Simulation summary

Nb3Ru2Mo4 (P-3m1) by HSE12 → theoretical band gap 0.00 eV
Y4AgGa (P4/mmm) by HSE → theoretical band gap 0.00 eV
NaSbSe2 (R-3m, No. 166) by HSE → theoretical band gap 1.14 eV; vs expt.: NaSbSe2 (Fm-3m): band gap 1.3 eV (298 K, approximate)
SnSi3Ge6 (Cm), +3.38% shear strain between [010] and [100] by GGA-PBEsol (remark: doubtful: the gap is so narrow that the bands may be crossed or inverted) → theoretical band gap 0.10 eV
brownmillerite In2Sr2O5, (100) in-plane biaxial strain of -1.2% by r²SCAN → theoretical band gap 1.41 eV
pyrochlore lutetium stannate by DD-RSH-CAM → theoretical band gap 5.77 eV
ordered In0.5Ga0.5Se0.75Te0.25 (R3m, No. 160) by HSE06+D3(BJ) → theoretical band gap 1.15 eV
In3GaTeS3 (Pm), +0.5% biaxial strain in the (001) plane by HSE → theoretical band gap 1.84 eV